At the GGA-PBE level, In7P5As2 (No. 160) (+1.5% biaxial strain in (0001), no Poisson relaxation) shows an elastic strain energy of 4.996 meV atom⁻¹ and a half-trace of the in-plane stress tensor (compression negative) of 1.905 GPa. At the PET-OMat-S+D3(BJ) (machine-learned potential) level, ordered Ga0.75Al0.25As (No. 6) ([001]–[100] shear strain: +1.5%) shows an elastic strain energy of 0.540 meV atom⁻¹ and a shear component of the stress tensor of 0.496 GPa. According to MEAM (force field), Fe4Co (No. 69) ([100]–[010] shear strain: +6.75%) has an elastic strain energy of 21.15 meV atom⁻¹ and a shear component of the stress tensor of 8.672 GPa. At the SevenNet-l3i5 (machine-learned potential) level, CoFe (No. 65) (uniaxially strained by +0.75% along [001]) shows an elastic strain energy of 0.120 meV atom⁻¹ and a uniaxial tensile stress (negative in compression) of 0.514 GPa. At the rev-vdW-DF2 level, Pb7GeO8 (No. 8) (ε_biax = -1% in the (001) plane) shows an elastic strain energy of 1.308 meV atom⁻¹ and a half-trace of the in-plane stress tensor (compression negative) of -0.975 GPa. According to SevenNet-0 (machine-learned potential), BaSi (Cmcm) (+3% biaxial strain in the (001) plane) has an elastic strain energy of 8.311 meV atom⁻¹ and a half-trace of the in-plane stress tensor (compression negative) of 1.415 GPa. According to SevenNet-l3i5+D3(BJ) (machine-learned potential), Zn2Hg2S3Se (No. 25) (uniaxially strained by +1.6% along [100]) has an elastic strain energy of 0.914 meV atom⁻¹ and a uniaxial tensile stress (negative in compression) of 0.775 GPa. According to SevenNet-0 (machine-learned potential), BaPbSn2O6 (No. 123) (uniaxially strained by -0.5% along [001]) has an elastic strain energy of 0.248 meV atom⁻¹ and a uniaxial tensile stress (negative in compression) of -1.114 GPa.